Q: What does PBE+D3(BJ) give for TaNbW2S4Se4 in P-6m2 (+1.6% biaxial strain parallel to (0001))?
A: The mean atomic volume is 20 Å³ per atom.

Q: What does GGA-PBE give for BaAl2HfO6 in R32?
A: The computed band-gap energy is 3.3 eV.

Q: What does GGA-PBE give for PbC2SiO8 in P3m1 (remark: doubtful: it includes the strain energy of another functional's geometry)?
A: The formation enthalpy is -0.7 eV atom⁻¹.

Q: What does GGA-PBEsol give for LiAgBi2O6 in R32?
A: The formation enthalpy is -0.9 eV atom⁻¹.